First-principles data

| Crystal | Symmetry | Case | Theory | Remark | Result |
|---|---|---|---|---|---|
| ordered CoGa₀.₇₅Al₀.₂₅ | P4/mmm | (110) surface, 4.0 Å slab | DFT-HSE06 | doubtful: it includes the strain energy of another functional's geometry | surface energy γ 0.9 J m-2 |
| Au₂InZn₂ | P4/mbm | (100) surface, 3.9 Å slab | HISS+SOC | - | calculated band gap E_g 0.0 eV |
| Ca₂O₈Ru₃ | C2/m | point defect Cuᵢ⁰, supercell of 26 atoms | DFT-PBEsol | - | electronic density of states near the Fermi level (within about 0.4 eV) 0.614 states/eV per atom; spin polarisation in the vicinity of the Fermi level -6.92 %; maximum spin magnetic moment on a single atom 0.429 μ_B |
| IrCo2 | P-6m2 | (11-20) surface, 7.8 Å film | SevenNet-l3i5 (machine-learned potential) | not the ground state | surface energy γ 2.6 J m-2 |